First-principles data

Neutral v_Ta in W2NbTaC3 [R3m, no. 160] (28-atom cell, μi = μi(pure element)) was studied in DFT (PBEsol), where its defect formation energy equals 3.13 eV.
Within r2SCAN+SOC, neutral v_Te (next to 2 Cd and 2 Zn) in Zn3CdSTe3 [Pmm2, no. 25] (32-atom cell, μi = μi(pure element)) (remark: doubtful: it includes the strain energy of another functional's geometry) is found to have a defect formation energy of 2.10 eV.
Neutral La_Y in Al7Cu2Y2La [C2/m, no. 12] (36-atom cell, μi = μi(pure element)) was studied in r2SCAN+SOC (remark: doubtful: it includes the strain energy of another functional's geometry), where its defect formation energy equals 0.42 eV.
Neutral B_i in Ti5Si3 [I4/mcm, no. 140] (in the silicon-rich limit, using a cell of 32 atoms) was studied in DFT-LDA (remark: doubtful: it includes the strain energy of another functional's geometry), where its defect formation energy equals 0.27 eV.
Neutral v_Au (site 1 of 4) in Sn3Ga3Au4 [P3m1, no. 156] (40-atom cell, μi = μi(pure element)) was studied in TPSS (remark: doubtful: it includes the strain energy of another functional's geometry), where its defect formation energy equals 0.36 eV.
Neutral Rh_Ni (next to 4 Nb, 4 Ni and 4 Rh) in Ni3Rh3Nb2 [Pmmm, no. 47] (32-atom cell, μi = μi(pure element)) was studied in r2SCAN+rVV10, where its defect formation energy equals -0.38 eV.
Within r2SCAN meta-GGA, neutral H_i in beta-Hg [I4/mmm, no. 139] (32-atom cell, μi = μi(pure element)) (remark: doubtful: it relaxed to a cell whose proportions differ from the given one's by over 8%) is found to have a defect formation energy of 0.94 eV.
Within PET-OMAD-S (machine-learned potential), neutral Au_Cu in CuAu2Pd5 [Pbam, no. 55] (32-atom cell, μi = μi(pure element)) is found to have a defect formation energy of 0.11 eV.
Neutral v_Zn (3-fold site) in Zn2GeSiN4 [Pm, no. 6] (32-atom cell, μi = μi(pure element)) was studied in r2SCAN+rVV10+SOC, where its defect formation energy equals 4.56 eV.
Within r2SCAN meta-GGA, neutral v_Te (site 2 of 5) in a sheet of HfTe5 (in the hafnium-rich limit, using a cell of 30 atoms) is found to have a defect formation energy of -0.24 eV.
Neutral v_Ir in IrTi2Ge2 [P4/mnc, no. 128] (40-atom cell, μi = μi(pure element)) was studied in SCAN+rVV10 (remark: doubtful: it includes the strain energy of another functional's geometry), where its defect formation energy equals 2.45 eV.
Within SOGGA, neutral S_Sb (site 2 of 2) in a sheet of Sb2S3 (in the sulfur-rich limit, using a cell of 30 atoms) (remark: doubtful: it includes the strain energy of another functional's geometry) is found to have a defect formation energy of 1.52 eV.
Within DFT (PBEsol), neutral Cd_Hg in HgCd3S3Se [Amm2, no. 38] (32-atom cell, μi = μi(pure element)) is found to have a defect formation energy of -0.89 eV.
Neutral v_Al in AlTi4C2S [P-6m2, no. 187] (32-atom cell, μi = μi(pure element)) was studied in PET-MAD-S 1.6 (machine-learned potential), where its defect formation energy equals 3.09 eV.
Within DFT-LDA, a neutral vanadium-on-S antisite (4-fold site) in V4PS8 [F-43m, no. 216] (26-atom cell, μi = μi(pure element)) (remark: doubtful: it includes the strain energy of another functional's geometry) is found to have a defect formation energy of 2.25 eV.
Neutral v_Ta in Al5CoTa [P4/mmm, no. 123] (28-atom cell, μi = μi(pure element)) was studied in PET-OMat-S (machine-learned potential), where its defect formation energy equals 0.21 eV.